Calculated properties

Compound; Symmetry; lab value; Theory; Result
NiVAs₂; Pnma; -; r²SCAN; "λ_dip (reflectance) 450 nm; reflectance at the local minimum of the reflection spectrum 47 %"
Mg14ZrGa; Amm2; -; r²SCAN; "unscreened intraband plasma energy 4.02 eV; minimum Drude plasma frequency over polarization directions 3.60 eV; lowest volume plasmon energy Ep 11.70 eV; −ε1/ε2 at 633 nm 1.2; solar absorptance at zero transmittance 21 %; luminous transmittance of a 10 nm thick film 19 %"
Ba3FeO4; R-3c; -; r2SCAN+U; "average Bader volume of Ba 23.8 Å^3; average Bader volume of Fe 15.3 Å^3; average Bader volume of O 16.0 Å^3"
SnInLiF₆; P3̄1c; -; HSE06; calculated electronic band gap 4.42 eV
Zn₉Ti₂Sc; R3̄m; -; r²SCAN; "average Bader volume of Sc 12.6 Å^3; average Bader volume of Ti 12.9 Å^3; average Bader volume of Zn 15.9 Å^3"
GaHf₄Sb; P4/mcc; -; r²SCAN; "Hf 5d electron count per atom (filled states) 3.1; barycentre of the filled part of the Hf 5d band referenced to the Fermi energy -1.60 eV; Ga 4s electron count per atom (filled states) 1.0; barycentre of the filled part of the Ga 4s band referenced to the Fermi energy -6.84 eV; Ga 4p electron count per atom (filled states) 2.5; barycentre of the filled part of the Ga 4p band referenced to the Fermi energy -2.61 eV"
Au₅Pd₆V; Cmmm; -; r²SCAN; "mean atoms-in-molecules (AIM) charge on V 1.34 e; mean atoms-in-molecules (AIM) charge on Pd -0.07 e; mean atoms-in-molecules (AIM) charge on Au -0.19 e"
CrFeTe₄; P2/m; -; r2SCAN+rVV10; ΔHf -0.21 eV atom⁻¹
Ga₃ZnIr₄La₂; P4̄m2; -; r²SCAN; average interband ε₂ between 800 and 2500 nm 29
IrFeLaGe₂; I4̄m2; -; r²SCAN; "average Bader volume of La 21.1 Å^3; average Bader volume of Fe 13.0 Å^3; average Bader volume of Ir 22.4 Å^3; average Bader volume of Ge 18.3 Å^3"
SnBaGe; P6₃/mmc; -; HSE06; calculated SOC-corrected band gap 0.00 eV
Fe₂Y₃; P4/mbm; -; r²SCAN; volume per atom 24.0 Å3/atom
ZnNi₄Hf; F4̄3m; -; r²SCAN; "Hf 5d partial density of states at the Fermi level per eV per Hf atom 0.41; Ni 3d partial density of states at the Fermi level per eV per Ni atom 0.73; Zn 3d partial density of states at the Fermi level per eV per Zn atom 0.009"
Pd₄RhTi₅; P4/mmm; -; r²SCAN; N(EF) 0.88 per eV per atom
K3Ce2PuSe6; C2/m; -; r2SCAN+rVV10; "separation of the two highest valence bands in the VBM spin channel 0.00 eV; absolute energy difference between the majority- and minority-spin VBMs 1.61 eV"
SrPd4Sn2; P42/mnm; -; r²SCAN; DOS at EF with SOC 0.57 per eV per atom
NpHgGe₂O₈; C2/m; -; r²SCAN; "first-neighbor distance r(Ge–O) 1.72 angstrom; first-neighbor distance r(Hg–O) 1.99 angstrom; first-neighbor distance r(Np–O) 2.02 angstrom"
NiHg4; Im-3m; formation enthalpy = -2.4 kcal/mol; r²SCAN; ΔHf -0.01 eV atom⁻¹
Rh₆RuV; P4/mmm; -; r²SCAN; K0 274 GPa
IrW₄Ta₅; P4/mmm; -; r²SCAN; "real part ε1 of the complex permittivity for 633 nm light -5.1; imaginary relative permittivity (2nk) at 633 nm 21"
Ni₂ErB₂C; I4/mmm; -; r²SCAN; "spectral reflectance R(λ) at 450 nm 51 %; spectral reflectance R(λ) at 550 nm 49 %; spectral reflectance R(λ) at 633 nm 53 %; spectral reflectance R(λ) at 650 nm 53 %"
Zn₆YBa₂; P6/mmm; -; r²SCAN; "volume-normalized absorption cross section of a small nanosphere in water (400–700 nm) 32 μm²/μm³; volume-normalized absorption cross section of a small nanosphere in water (700–1350 nm) 5.1 μm²/μm³"
Ti₂MgO₅; Cmcm; -; r²SCAN; VB1–VB2 splitting 0.38 eV
Nb4MnRh5; P4/mmm; -; r²SCAN; "Nb 4d electron count per atom (filled states) 4.1; barycentre of the filled part of the Nb 4d band referenced to the Fermi energy -2.49 eV; Mn 3d electron count per atom (filled states) 5.5; barycentre of the filled part of the Mn 3d band referenced to the Fermi energy -2.97 eV; Rh 4d electron count per atom (filled states) 8.3; barycentre of the filled part of the Rh 4d band referenced to the Fermi energy -2.93 eV"